Computed values

formula, symmetry, case, theory, result
trigonal Sc₂NbC₂N, P3̄m1, -, r²SCAN, mean atomic volume 11.7 Å³ per atom
rhombohedral BiSnSe₂(101̄4), R3̄m, -, r2SCAN+rVV10, specific surface energy 0.05 J/m^2
HgZnSi2As3P, Pc, -, r2SCANh, computed bandgap 1.78 eV
monoclinic CsBiS₂, C2/c, -, r²SCAN, calculated density 4.41 g/cm3; ΔE vs. competing phases 26 meV atom⁻¹; cohesive energy (E_coh) 3.09 eV atom⁻¹
ScCr2Nb3O12, P2/c, -, r²SCAN, enthalpy of formation -2.93 eV atom⁻¹
alpha-NaAlO₂, -, -, HSE06, computed bandgap 6.90 eV
K6Ni3Sb2P4, Cmcm, -, r²SCAN, net magnetic moment μ 0.00 μB per atom
monoclinic NaRhGeO₄, P2₁/m, -, HSE06, computed smallest direct gap 3.68 eV
Mg4Cu15Ag5CdZn15, R-3m, (10-11) surface, r²SCAN, specific surface energy 1.24 J/m^2
La3Au3Sb4, I-43d, "temperature: 600, bands: hse06, carriers: holes, doping: 19", perturbation theory (r2SCAN), ε∞ used in AMSET 22.5
monoclinic CaLaO₂(O₂), Cm, -, HSE06, computed bandgap 1.68 eV
orthorhombic Ag₃PTe₄, Pmn2₁, -, HSE06, mean atomic volume 30.7 Å³ per atom
Ni2Al3Si, R3m, spin-orbit: if heavy, linear response in r2SCAN, EPC constant λ 0.37
monoclinic Ag₃ZrTeI₅, Cm, -, r2SCAN+rVV10, net magnetic moment μ 0.00 μB per atom
orthorhombic BaPr₃Cu₄, Pmmm, element: Ba, "a learned potential, harmonic, on a structure that the potential relaxed and DFT didn't", "wavenumber of the lowest-lying q = 0 optical phonon computed with an ML potential (negative for an unstable mode) 34 cm-1; MLIP highest zone-center phonon frequency without the non-analytical correction 208 cm-1; lowest phonon frequency at cell-doubling wavevectors from a machine-learning potential (negative if imaginary) 16 cm-1; largest imaginary phonon frequency from a machine-learning potential (given as negative, 0 if none) 0 cm-1; highest phonon frequency from a machine-learned interatomic potential 218 cm-1; first moment of the normalised phonon DOS from a machine-learned potential 103 cm-1"
monoclinic Al₂CN, Pm, -, r²SCAN, compression modulus 172 GPa